compound & symmetry & case & functional & remark & isotropic ²⁷Al hyperfine coupling a [MHz] & axial ²⁷Al hyperfine coupling b (A∥ = a + 2b) [MHz] \\
\hline
α-aluminum oxide & - & Mg$_\text{Al}$–La$_\text{Al}$ pair, charge 0, spin 1/2, about C1 symmetry, nucleus: Al with 6 O at 1.79 to 2.00 Å, 1.97 Å from the atom with the most spin & PBEsol on HSE06 geometries & the isotropic part lacks core polarization & -11.9 & 0.64 \\
wurtzite AlN & P63mc & Sc on Al's site next to a vacancy of N, charge -2, spin 1/2, about C1 symmetry, nucleus: Al with 4 N at 1.85 to 1.90 Å, 5.28 Å from the atom with the most spin & PBEsol on HSE06 geometries & the isotropic part lacks core polarization & 30.3 & 1.53 \\